First-principles data

Q: What does r²SCAN give for interstitial Pd in PbZrO3 (Pbam) (remark: this charge state isn't settled)?
A: The shortest Pd–O bond length, q = +4 is 2.03 angstrom, the shortest Pd–O bond length, q = +2 is 2.03 angstrom, the shortest Pd–O bond length, q = 0 is 2.10 angstrom, the shortest Pd–O bond length, q = -2 is 2.33 angstrom and the shortest Pd–O bond length, q = -4 is 2.32 angstrom.

Task: estimate the HSE06 result for the point defect Pd_i in alpha-niobium dioxide (I41/a, No. 88) (remark: this charge state isn't settled).
Answer: shortest Pd–O bond length, q = +4 1.96 angstrom and shortest Pd–O bond length, q = 0 2.00 angstrom